Calculated properties

According to r2SCAN, MnPd₄Sb (space group C2/m) has an intraband plasma frequency of 4.16 eV, an RMS Fermi velocity of 5.30 ×10⁵ m/s, a ρ0λ product of 16.2 ×10⁻¹⁶ Ω m², a ħω_p,min of 3.93 eV, a max. plasma freq. of 4.55 eV and a product of resistivity and electron mean free path along the most favourable axis of 14.0 ×10⁻¹⁶ Ω m². According to r2SCAN, Zr₅Ga₂Si (space group I4/mcm) has an intraband plasma frequency of 2.38 eV, an RMS Fermi velocity of 2.30 ×10⁵ m/s, a ρ0λ product of 24.0 ×10⁻¹⁶ Ω m², a ħω_p,min of 2.37 eV, a max. plasma freq. of 2.38 eV and a product of resistivity and electron mean free path along the most favourable axis of 23.5 ×10⁻¹⁶ Ω m².